Computed values

[DFT-r2SCAN] In2Ga3Sb5 in I-4m2, (100) surface, 4.4 Å film: E_vac − E_CBM = 3.9 eV
[DFT-r2SCAN] ordered K2Mg0.5Cd0.5Sn in P-6m2, (11-20) facet, 13.0 Å film: E_vac − E_CBM = 2.8 eV
[v2-sregTM] SrAuP (strontium gold phosphide) in P-6m2, (11-20) facet, 8.6 Å film: E_vac − E_CBM = 3.2 eV
[DFT (LDA)] lithium superoxide (LiO2) in Pbca, (001) facet, 11.0 Å film: E_vac − E_CBM = 4.8 eV
[DFT (LDA)] ordered CdSn0.5Ge0.5As2 in I-42m, (100) facet, 8.8 Å film: E_vac − E_CBM = 4.8 eV
[DFT-r2SCAN] ordered In0.2Ga0.6Al0.2P in Imm2, (100) facet, 5.9 Å film: E_vac − E_CBM = 5.0 eV
[DFT-PBEsol] BrClPb in Pnma, (010) facet, 9.1 Å film: E_vac − E_CBM = 3.6 eV
[HISS] potassium hexahydridosilicate (K2SiH6) in P-3m1, (11-20) facet, 10.6 Å film: E_vac − E_CBM = 1.9 eV
[DFT-HSE06] Ba2SrWO6 in C2/m, (010) surface, 6.0 Å film: E_vac − E_CBM = 1.8 eV
[vdW-DF] Cd2MgSSe2 in Imm2, (100) facet, 12.6 Å film: E_vac − E_CBM = 4.1 eV
[DFT-r2SCAN] M-gadolinium niobate, (010) facet, 5.5 Å film: E_vac − E_CBM = 3.2 eV
[DFT-HSE06] LiCrSe2 (lithium chromium selenide) in P-3m1, (11-20) facet, 10.9 Å film: E_vac − E_CBM = 4.8 eV
[DFT-PBEsol] CsHg2GaSe4 in I222, (001) surface, 9.1 Å film: E_vac − E_CBM = 3.9 eV
[DFT-r2SCAN] lead(II) telluride (PbTe), (11-20)-cut slab, about 11 Å thick, with Ge for the outermost Pb: E_vac − E_CBM = 4.6 eV
[DFT-PBEsol] ZrRhAs (zirconium rhodium arsenide) in F-43m, (110) facet, 8.5 Å film: E_vac − E_CBM = 3.8 eV
[MS-PBEl] palladium selenite (PdSeO3), point defect Pd(Se)⁰ in a sheet, 40-atom cell (remark: doubtful): E_vac − E_CBM = 4.4 eV
[DFT (LDA)] Cs2AgGaCl6 (cesium silver gallium chloride) in Fm-3m, (110) facet, 7.2 Å film: E_vac − E_CBM = 4.7 eV
[r2SCAN+D4] chalcopyrite cadmium silicon phosphide, (110) facet, 18.0 Å film: E_vac − E_CBM = 4.3 eV
[DFT-r2SCAN] orthorhombic BeSiN2 in Pna21, (010) surface, 5.7 Å film: E_vac − E_CBM = 2.2 eV
[HISS] C4MoSi3 in Cm, (010) facet, 4.6 Å film (remark: doubtful): E_vac − E_CBM = 4.5 eV
[DFT-r2SCAN] NaCdAs (sodium cadmium arsenide) in Pnma, (001) facet, 8.0 Å film: E_vac − E_CBM = 2.8 eV
[DFT-HSE06] Br2Cl2CuRb2 in Cmce, (001) facet, 10.7 Å film: E_vac − E_CBM = 5.0 eV
[DFT-r2SCAN] ordered In0.2Ga0.8P0.2As0.8 in R3m, (11-20) facet, 6.0 Å film: E_vac − E_CBM = 4.7 eV
[AM05] Cs2K2OsO4 (cesium potassium osmium oxide) in C2/m, (010) facet, 12.8 Å film: E_vac − E_CBM = 1.5 eV
[DFT-PBEsol] Zr4SnSe10 (zirconium tin selenide), 2D sheet: E_vac − E_CBM = 5.5 eV
[r2SCAN+D4] Cu2S3Si in Imm2, (010) facet, 10.8 Å film: E_vac − E_CBM = 4.2 eV
[HISS] ordered LaAs0.5Sb0.5 in P6_3/mmc, (11-20) facet, 8.8 Å film (remark: doubtful: this k-mesh is coarse for a metal): E_vac − E_CBM = 3.2 eV
[optB88-vdW] K2PbSSe in P21/m, (010) surface, 4.3 Å film: E_vac − E_CBM = 1.4 eV
[DFT-HSE06] BrRhTe, point defect S(Br) in a sheet, 1 in 12: E_vac − E_CBM = 5.0 eV
[DFT-r2SCAN] MgZn4Se4Te in Imm2, (010) surface, 8.2 Å film: E_vac − E_CBM = 3.5 eV
[r2SCAN+rVV10] Hf2SnS6 (hafnium tin sulfide) in P-31m, 2D sheet, 3 layers: E_vac − E_CBM = 5.8 eV
[DFT (LDA)] F3HMgRb2 in Immm, (100) facet, 4.0 Å film: E_vac − E_CBM = 0.9 eV